{"formula": "Ba6Zn2MnHfMo2O18", "sg": "Immm", "xc": "r2SCAN+U", "reaction Gibbs energy ΔG of the OH-to-O step [eV]": 2.06, "OH adsorption free energy [eV]": 2.34, "absolute difference between 1.6 eV and the free energy change of the OH-to-O step [eV]": 0.46}